At the r²SCAN+rVV10 level, bis(cyclopentadienyl)dihydridomolybdenum adsorbed on a full inhibitor layer of butanethiol (bound by BuSH → C4H9* + S* + ½ H2; 2.7 per nm²), less one molecule per cell, on clean tungsten (110) surface (surface cell area 1.48 nm²) (remark: not checked against measurements) shows a non-dissociative adsorption energy (negative if bound) of -2.72 eV. At the rev-vdW-DF2//r²SCAN+rVV10 level, HfI4 adsorbed on a full inhibitor layer of acetic acid (bound by AcOH + NH2* → C2H3O2* + NH3; 4.3 per nm²) on amorphous Si$_3$N$_4$ with surface densities of 4.3 NH$_2$ and 4.3 NH per nm² (surface cell area 1.16 nm²) (remark: not checked against measurements; one patch of a glass that a learned potential made; the slab has a lower form) shows a non-dissociative adsorption energy (negative if bound) of -1.05 eV. At the optB88-vdW//r²SCAN+rVV10 level, tricarbonyl(1,3-cyclohexadiene)ruthenium adsorbed on a full inhibitor layer of (dimethylamino)trimethylsilane (bound by SiMe3(NMe2) + H* → SiC3H9* + C2H7N; 2.8 per nm²) on amorphous SiO$_2$ with 4.1 OH per 100 Å² of surface (surface cell area 1.45 nm²) (remark: not checked against measurements; one patch of a glass that a learned potential made; the slab has a lower form) shows a non-dissociative adsorption energy (negative if bound) of -0.75 eV. At the r²SCAN+rVV10 level, TiI4 adsorbed on pristine TiN(100) (surface cell area 1.16 nm²) (remark: not checked against measurements) shows a non-dissociative adsorption energy (negative if bound) of -4.49 eV.